DFT results

At the RPBE on rescaled rev-vdW-DF2 geometries level, a substitutional S atom in the top layer of Pd(111) (remark: the same calculation in rev-vdW-DF2 missed its lab check on pure metals) shows a ΔE for host + H₂S(g) → host with S replacing one Pd + H₂(g) + Pd(s) of -0.47 eV and a segregation energy E_seg with respect to the same type of site at a depth of 4.5 Å (negative if this site is favoured) of -0.93 eV.
At the RPBE on r2SCAN+rVV10 geometries level, one Pd adatom on unsupported monolayer 1H-MoS₂ with both S sites of one vertical column occupied by O (remark: the same calculation in r2SCAN+rVV10 missed its lab check) shows a ΔETS for atom permeation, referenced to the gas-phase atom of 4.13 eV and an energy difference between the penetration transition state and an adatom on the pristine sheet, positive if the transition state is higher of 5.66 eV.
According to transition-state theory on optB88-vdW//r2SCAN+rVV10, the reaction [C6H5N3]* + Mo(CO)6 → [C6H5N3]Mo(CO)5* + CO at a full inhibitor layer of benzotriazole (bound by benzotriazole → C6H5N3*; 2.0 per nm²) on pristine W(110) (1.48 nm² cell, gas at 10 Pa) (remark: not checked against measurements; with estimated vibrations) has a common logarithm of the forward reaction rate coefficient (per second, from the adsorbed state) at 250 °C of 0.7.
According to r2SCAN+rVV10, the etch step (*O)3SiF + H2S(g) → (*O)2SiF(SH) + *OH (H2S breaking the Si-O back bond) on α-cristobalite SiO₂ cut along the (101) plane and hydroxylated to 4.9 Q³ Si–OH groups per nm² (1.63 nm² cell) has a change Δp in the outward component of the cell's electric dipole moment from the starting surface to the final state with products adsorbed of 0.11 e Å.
According to DFT-HSE06, interstitial Mg in CaF2 (Fm-3m) (remark: the guest may have taken a host atom's site) has a nearest-neighbour distance dNN of Mg (neighbour: F), charge 0 of 2.08 Å.
According to PBEsol ΔSCF on r2SCAN geometries, Ge on Si's site next to O on N's site in beta-Si3N4 (P63/m) (charge +1, on the N site with 3 Si at 1.73 Å, atom: O with 2 Si at 1.76 to 1.77 Å and 1 Ge at 1.93 Å, part of the defect) (remark: such values missed their lab check) has an O 1s core-level binding energy shift relative to substitutional O on the N site in charge state +1 of -0.30 eV.
According to DFT (LDA), monoclinic (P21/c) ZrO2 with Co on 6.25% of the cation sites and compensating vacancies on 3.12% of the O sites (stress-free, one quasi-random Zr30Co2O62 cell) (remark: not checked against measurements; the gap is narrow, which makes responses unsure) has a one third of the trace of the optical dielectric tensor of 5.42.
According to DFT-HSE06, an O vacancy near the interface of amorphous HfO2 on amorphous InGaZnO4 (6.3 Å into the amorphous InGaZnO4 from interface 1, at a site bonded to 2 Ga + 1 In) (remark: one site in one model; a nearby site is lower; a lower state of another sort isn't counted; includes a wider rearrangement of the stack; not converged with the cell's size; a lower structure may be missing; this method missed its lab check) has a spacing of the (q/q−1) and (q+1/q) charge transition levels, U_eff = ε(q/q−1) − ε(q+1/q), at q = +1 of -1.61 eV.
According to PBEsol on HSE06 geometries, substitutional Ge on the Al site next to a vacant O site in corundum (aluminum(III) oxide) (charge -2, spin 1/2, about C1 symmetry, nucleus: Ge with 2 O at 2.13 to 2.41 Å and 2 Al at 2.34 to 2.36 Å, part of the defect and with the most spin) (remark: the isotropic part lacks core polarization) has an a_iso(⁷³Ge) of -399 MHz and a b(⁷³Ge) (hyperfine tensor with A∥ = a + 2b) of -25.8 MHz.
At the HSE06 ΔSCF level, an O atom (bonded to 2 Si at 1.62 to 1.69 Å with an angle of 140°; 3.4 Å from the defect's centre; 1.0 Å into the amorphous SiO2 from the Si/SiO2 interface at the channel's upper face) at a Si dangling bond (backed by three Si) (charge -1; 0.2 Å into the Si from the Si/SiO2 interface at the channel's upper face) in a stack of HfO₂ on Si(001) with an interfacial SiO₂ layer (remark: atoms' shifts narrowly missed their lab check; one small model of the interface) shows an O 1s XPS chemical shift from the mean line inside the amorphous SiO₂ on the top face of the channel in the defect-free stack of -1.20 eV.
According to rev-vdW-DF2 + harmonic transition-state theory, outward diffusion of N at the Pt(111) surface (the most weakly bound atom of an adsorbed layer of 4.2 N atoms/nm² (2 per cell), with the others left on the surface, from its most stable site up to 2.15 Å deep to that on the surface) (remark: not checked against measurements) has a rate constant at 200 °C expressed as log₁₀(k/s⁻¹) of 10.5, a rate constant at 300 °C expressed as log₁₀(k/s⁻¹) of 11.0 and a rate constant at 400 °C expressed as log₁₀(k/s⁻¹) of 11.3.
According to ωB97M-V/C-PCM//B3LYP-D4, hydrolytic Si–N scission by liquid H2O in a Si(OH)₃-NH₂ cluster representing silicon nitride (6 further explicit waters, in pure water, associative path) (remark: this method missed its lab check) has a reactant-complex free energy at 25 °C, referenced to the free reactants of 12.9 kJ/mol, an activation free energy from the separated reactants to the first transition state (Si–O bond formation) at 25 °C of 42.4 kJ/mol, a Gibbs free energy of the first intermediate (adduct) relative to the separated reactants at 25 °C of 40.3 kJ/mol, a relative Gibbs energy of the adduct INT2 (25 °C, separated reactants as zero) of 52.2 kJ/mol, a Gibbs free energy of the third intermediate (adduct) relative to the separated reactants at 25 °C of -6.9 kJ/mol and a Gibbs free energy change at 25 °C on going from the separated reactants to transition state 4 (breaking of the Si-N bond) of 0.9 kJ/mol.
At the HSE06 ΔSCF on r2SCAN+rVV10 geometries level, a C atom (in C9H24HfN3; bonded to 3 H and C; one of 3 alike) of the adsorbed product of the step Si-H* + Hf(NEtMe)4 → Si-Hf(NEtMe)3* + HNEtMe on Si0.5Ge0.5(100)-(2×1), with one H on each dimer atom (coverage 0.82 per nm²) (remark: not checked against measurements; one random arrangement of the alloy; the product may have lower forms) shows a C 1s photoelectron peak shift on the binding-energy scale, taking C bonded to 3 H and one C in vapor-phase TEMAH as zero of -0.26 eV.
According to RPBE//rev-vdW-DF2, the reaction TiCl* + H* → Ti* + HCl* on Si-terminated C49-TiSi2(021) (axes a < c < b) (remark: this method puts whole depositions too far uphill) has a ΔE_rxn (species adsorbed separately) of 2.19 eV.
According to HISS, substitutional Ru on the Ga site in α-gallium mononitride (net spin 1 μB at charge +2 and 0 μB at charge +1) (remark: such barriers missed their lab check, and real ones can be far lower) has a Marcus activation energy for hole capture by the defect in charge state +1 of 0.00 eV.
According to r2SCAN+rVV10, a freestanding Hf₀.₅Zr₀.₅O₂ membrane with (100) faces and 5 cation layers, derived from the polar oIII polymorph (Pca2_1) (polar axis c, Hf and Zr in alternate planes, bare) (remark: not checked against measurements) has a separation of cation layers 1 and 2 (layer 1 at the face with positive polarization charge) of 2.656 Å, a separation of cation layers 2 and 3 (layer 1 at the face with positive polarization charge) of 2.654 Å, a separation of cation layers 3 and 4 (layer 1 at the face with positive polarization charge) of 2.655 Å and a separation of cation layers 4 and 5 (layer 1 at the face with positive polarization charge) of 2.666 Å.